DFT results

PET-OMat-S+D3(BJ) (machine-learned potential) run on P2S2Se (R-3m, #166) finished: elastic constant C11 = 20.72 GPa, elastic constant C12 = 97.18 GPa, elastic constant C13 = 18.88 GPa, elastic constant C33 = 36.44 GPa, elastic constant C44 = 10.49 GPa